First-principles data

intermetallic YScPt$_{2}$ (Amm2, no. 38) was studied in r²SCAN, where its states at the Fermi level per eV per atom of its element (Y 4d) equals 0.74, its states at the Fermi level per eV per atom of its element (Sc 3d) equals 0.98 and its states at the Fermi level per eV per atom of its element (Pt 5d) equals 0.13.